Calculated properties

- model SiOCH: methylated a-SiO2, 2.8 Si-CH3 nm⁻², 1.4 OH nm⁻², reaction O-H* + AlEt3 → O-AlEt2* + C2H6 (AlEt3 = triethylaluminium) at a full inhibitor layer of (dimethylamino)trimethylsilane (bound by SiMe3(NMe2) + H* → SiC3H9* + C2H7N; 0.7 per nm²), 1.45 nm² periodic slab model: r²SCAN+rVV10 (remark: one patch of a glass that a learned potential made; the slab may have a lower form) reacting H-C distance at the transition state 1.55 Å, reacting Al-O distance at the transition state 1.95 Å, reacting O-H distance at the transition state 1.17 Å, reacting Al-C distance at the transition state 2.12 Å